Calculated properties

OsW₂Te₄ in P1̄, temperature: 600, bands: hse06, carriers: electrons, doping: 19 by strained cells' stresses (r2SCAN+rVV10) → longitudinal modulus M passed to AMSET 92 GPa